{"formula": "the reaction HfH(NH2)CpCl2* → HfHCpCl2* + NH2* on Hf/N-terminated HfN(100)", "xc": "rev-vdW-DF2", "remark": "this method puts whole depositions too far uphill", "ΔrE for separately adsorbed species [eV]": 0.21}
{"formula": "monoclinic ZrO2", "sg": "P21/c", "case": "Pb on Zr's site, charge +1, spin 1/2, about C1 symmetry, nucleus: O with 2 Zr at 2.08 to 2.13 Å, 1 O at 2.31 Å and 1 Pb at 2.49 Å, with the most spin", "xc": "PBEsol on HSE06 geometries", "isotropic part of the ¹⁷O hyperfine tensor [MHz]": -29.1, "anisotropic ¹⁷O hyperfine coupling constant b (A∥ = a + 2b) [MHz]": -64.4, "¹⁷O quadrupolar coupling constant CQ [MHz]": -7.75, "local spin population from Voronoi analysis [electrons]": 0.427}
{"formula": "bare, unpassivated (001) surface of the monoclinic polymorph of HfO₂", "case": "F atom (bonded to C, and to Hf of the surface) of intact adsorbed hexafluoroacetylacetone (enol), adsorbed at a surface density of 0.95 × 10¹⁴ per cm²", "xc": "PBEsol ΔSCF on r²SCAN+rVV10 geometries", "remark": "its lab check passed, but had no case like this; the surface is metastable, as it has a lower form; at best metastable, as a reacted form is lower; a bond of the surface opens", "EB(F 1s) (adsorbate-free surface E_vac = 0, calibrated to one experimental line) [eV]": 693.82}
{"formula": "B3-type GaN with cation-site occupancies of 16.7% Be and 16.7% Ti", "case": "zero pressure, one Ga₃₂Be₈Ti₈N₄₈ SQS", "xc": "r²SCAN+rVV10", "Ga effective coordination number": 4.0, "mean bond length around Ga [Å]": 1.941, "Ti effective coordination number": 4.0, "mean bond length around Ti [Å]": 1.917, "Be effective coordination number": 3.8, "mean bond length around Be [Å]": 1.805}
{"formula": "GaAl7N8", "sg": "Cm", "case": "Ir on Ga's site, an ordered alloy", "xc": "r²SCAN with HSE06 band edges", "remark": "such peaks were too low in GaN", "photoluminescence peak energy for radiative recombination of a conduction-band electron with the defect in charge state +1 [eV]": 2.25}
{"formula": "hydroxylated (101) surface of α-cristobalite SiO₂, 4.9 OH nm⁻², all single silanols", "case": "reaction O-V(NEtMe)3* → O-VH(NEtMe)2* + MeN=CHMe (β-hydride elimination; following O-H* + V(NEtMe)4 → O-V(NEtMe)3* + HNEtMe; the grafted V is bonded to one O of the surface), in-plane supercell area 1.63 nm²", "xc": "rev-vdW-DF2//r²SCAN+rVV10", "remark": "not checked against measurements", "energy of reaction to the separated products [eV]": 2.12, "reaction energy to the adsorbed products, before desorption [eV]": 1.30, "desorption energy of the gas-phase product [eV]": 0.81}
{"formula": "gas-phase dissociative ionization e⁻ + CoCp(CO)(py) → CoCp(py) + CO⁺ + 2 e⁻", "case": "py: pyridine", "xc": "B2GP-PLYP-D3(BJ)//ωB97X-D3(BJ)", "remark": "not checked against measurements; the double hybrid and the other functionals disagree; a ground state's spin is unsure; spin-contaminated", "thermochemical onset at 0 K [eV]": 14.48}
{"formula": "ScPtGa intermetallic", "sg": "Pnma", "case": "J ⟂ [001] within the (110) surface plane, single crystal, Fuchs-Sondheimer-type diffuse surfaces with p = 0", "xc": "r²SCAN + a Boltzmann size-effect model", "remark": "not checked against measurements; its bulk resistivity comes from a calculation that missed its lab check", "resistivity of a 5 nm wide square wire at 295 K [micro-ohm cm]": 43.9, "resistivity of a 10 nm wide square wire at 295 K [micro-ohm cm]": 33.5, "resistivity of a 20 nm wide square wire at 295 K [micro-ohm cm]": 28.4}
{"formula": "amorphous In-Ga-Zn oxide (In:Ga:Zn = 3:2:1)", "case": "Ga atom (bonded to 4 O at 1.84 to 1.87 Å), defect-free, quenched sample 5", "xc": "LAK on r²SCAN geometries", "remark": "such values missed their lab check; a learned potential made the glass", "C_Q (e²qQ/h) of ⁷¹Ga [MHz]": -15.4}
{"formula": "gas-phase dissociative electron attachment e⁻ + SeH(hmds) → Se(hmds) + H⁻", "case": "hmds: bis(trimethylsilyl)amido", "xc": "ωB97M-V//ωB97X-D3(BJ)", "remark": "not checked against measurements", "thermochemical onset at 0 K [eV]": 2.04}
{"formula": "non-crystalline In–Ga–Zn oxide with [In]:[Ga]:[Zn] = 3:1:1", "case": "O atom (bonded to 1 In and 2 Ga; 3.78 Å from the defect) at interstitial H (charge -1; as a hydroxyl; nearest metals Ga at 2.4 Å, In at 2.5 Å, In at 2.6 Å, Ga at 2.9 Å and In at 3.1 Å)", "xc": "LAK on r²SCAN geometries", "remark": "such values missed their lab check; a learned potential made the glass; it may ionize in a larger cell; metals trap two of the electrons, and in HSE06 such forms are almost never as stable as charge +1; includes a lasting rearrangement of the glass", "¹⁷O quadrupolar coupling constant C_Q [MHz]": 4.83}
{"formula": "clean (111) surface of copper", "case": "C atom (bonded to H and 2 C, and to Cu of the surface; one of 3 alike) of intact adsorbed (1,3-cyclohexadiene)(methylcyclopentadienyl)iridium, adsorbed at a surface density of 0.67 × 10¹⁴ per cm²", "xc": "r²SCAN ΔSCF on r²SCAN+rVV10 geometries", "remark": "not checked against measurements; partly dissociated, with a bond stretched by over 18%", "core-level C 1s binding-energy shift (relative to C bonded to H, 2 C and Ir in gaseous Ir(MeCp)(chd), a mean over 3 such atoms, after adding the adsorbate-free surface's work function) [eV]": -1.30, "initial-state part of the C 1s shift (relative to C bonded to H, 2 C and Ir in gaseous Ir(MeCp)(chd), a mean over 3 such atoms, after adding the adsorbate-free surface's work function) [eV]": 1.16, "final-state (screening) part of the C 1s shift (relative to C bonded to H, 2 C and Ir in gaseous Ir(MeCp)(chd), a mean over 3 such atoms, after adding the adsorbate-free surface's work function) [eV]": -2.46}